Simulation summary

TiTe2 (P63mc); HSE06+D3(BJ); lowest zone-center optical phonon frequency (negative if imaginary) 32.19 1/cm